Computed values

Formula, Space group, Theory, Formation energy [eV atom⁻¹]
Ge₂NbO₆, "P2₁/c, No. 14", r2SCAN, -2.14